substitutional N on an O site near the amorphous Al$_2$O$_3$/amorphous InGa$_3$Zn$_2$O$_8$ interface, distance to interface 1 = 0.2 Å, in a-InGa$_3$Zn$_2$O$_8$, nearest neighbors 1 × Al, 1 × Ga, 1 × Zn
functional: HSE06
remark: one site in one model
net magnetic moment (spin only) in charge state +4: 1 Bohr magnetons
N–O bond length, the shortest bond of the N atom, in charge state +4: 1.132 Å
q$_{IAO}$(N), charge state +4: 0.06 e
largest Hirshfeld atomic magnetic moment, on N, in charge state +4: 0.47 Bohr magnetons

cluster of 5 rhodium atoms on hydroxylated monoclinic HfO$_2$(-111) with 2.3 terminal OH per nm² and 2.3 bridging OH per nm², minimum-energy piled-up or vertical arrangement
functional: r2SCAN+rVV10
minimum Rh–Rh distance within the cluster: 2.37 Å
nearest-neighbor distance to a surface O atom: 2.12 Å
Σq_Bader over the cluster atoms: 0.12 e
net Hirshfeld spin moment of the cluster: 1.0 Bohr magnetons
E$_{adh}$ (vs. isolated cluster at its as-adsorbed geometry, positive if bound): 5.26 eV

bilayer of GaSe-type GaInS2 (S-In-Ga-S from the bottom) on SnS2 in AbC CaaC stacking, sites labeled bottom to top, uppercase for anions and lowercase for cations, strained to the same lattice parameter
functional: r2SCAN+rVV10
remark: not checked against measurements
energy relative to AbC AbbA stacking: 68.15 meV per unit cell
interlayer spacing d (between the facing atomic planes): 3.748 Å
ΔV (top vacuum − bottom vacuum): 412.5 mV

Zn at the Σ3 (111)[1-10] symmetric tilt grain boundary (coherent twin) in fcc Ir, 1.3 solute atoms per nm²
functional: RPBE
remark: the same calculation in r2SCAN missed its lab check
min. E$_{seg}$, E(most stable segregation site) − E(most stable site in bulk Ir): -0.19 eV

a shorted capacitor of wurtzite Al0.86B0.14N (0001) between Ti-ended TiN(111) electrodes, 8 cation planes thick, ordered alloy with zigzag chains of the rarer cation, rock-salt TiN strained to fit the film, single domain
functional: PBEsol on r2SCAN+rVV10 geometries
remark: the same calculation in r2SCAN+rVV10 missed its lab check; an interface reacted; includes any change in the interface's bonding
n-type Schottky barrier for P away from the electrode relative to P toward it: -0.40 eV

wurtzite aluminium nitride, Mg$_{\mathrm{Al}}$–Ge$_{\mathrm{Al}}$, charge 0, atom: Ge with 4 N at 1.83 to 1.89 Å, part of the defect
functional: PBEsol ΔSCF on r2SCAN geometries
remark: such values missed their lab check
Ge 2p BE shift referenced to the germanium-on-aluminum defect with charge +1: -0.58 eV

rocksalt (RS) AlN supercell with substitutional doping of 8.33 Si per 100 cations and 8.33 C per 100 anions, 0 GPa, Al$_{44}$Si$_4$C$_4$N$_{44}$ quasirandom supercell, single configuration
functional: PBEsol
remark: the same calculation in HSE06 missed its lab check
calculated VBM–CBM gap (counting any defect levels): 3.1 eV

single Cu adatom on monolayer WSe$_2$ under 1.5% of biaxial tension
functional: r2SCAN+rVV10
shortest adatom–Se bond length at the global-minimum site: 2.36 Å
height above the topmost atom of the clean surface at the most stable adsorption site: 1.29 Å
Bader charge at the most stable site: 0.23 e
magnitude of the adatom's Hirshfeld magnetic moment (spin only) at the lowest-energy site: 0.39 Bohr magnetons

In$_2$O$_3$ (amorphous), reaction In-O + H2S → In-SH + H-O of one molecule with one In-O bond, for one 2.32 Å In–O bond giving a low product, where the attacked In has 5 O nearest neighbours and the leaving O has 4 In at 90°, 105° and 135° to the bond
functional: PBE0-D3(BJ) on r2SCAN+rVV10 geometries
remark: a learned potential made the glass
calculated HOMO–LUMO gap at Γ of the initial molecule-free cell: 2.84 eV

(001)-cut slab of alpha-PbO$_2$-type TiO$_2$ (Pbcn) with 6 cationic layers and vacuum on both sides, indices based on a 4.5 × 5.5 × 4.9 Å unit cell, 2×1 supercell, coverage of 5 H$_2$O per 50 Å² on each side
functional: r2SCAN+rVV10
remark: not checked against measurements; some molecules are loosely bound and turn easily; sensitive to the arrangement of H
size of the vacuum-level shift from one face to the other: 0.01 eV
Δ(E$_{vac}$ − E$_{VBM}$) relative to the bare film (bulk VBM, mean of the two faces): -0.74 eV

a-InGaZnO (In:Ga:Zn = 2:1:2), Zn atom (bonded to 5 O; to 4 O without the defect; 3.03 Å from the defect) at an O vacancy with one H 3.5 Å away (charge -1; as H on metal; the missing O was bonded to 2 In and 1 Zn; the metals nearest to the vacant site are In at 1.6 Å, Zn at 1.7 Å, Zn at 1.8 Å, In at 3.6 Å and Zn at 4.0 Å)
functional: LAK on r2SCAN geometries
remark: such values missed their lab check; a learned potential made the glass; metals trap two of the electrons, and in HSE06 such forms are almost never as stable as charge +1
C_Q (e²qQ/h) of ⁶⁷Zn: 13.3 MHz

organosilicate glass (SiCOH) with one methyl group to three Si (modelled as Si30C10O55H30), reaction Si-O + H2S → Si-SH + H-O of one molecule with one Si-O bond, at one 1.63 Å bond picked for a low transition state, with the attacked Si bonded to 4 O, and the leaving O to 2 Si at an angle of 126° to the bond
functional: PBE0-D3(BJ) on r2SCAN+rVV10 geometries
remark: barely checked against measurements; the glass is a bond-switching model; probably about 0.2 eV too low, to judge by coupled cluster on molecules
transition-state energy relative to the gas-phase molecule and pristine glass: 1.19 eV
activation energy relative to the molecule's lowest-energy state next to the bond: 1.67 eV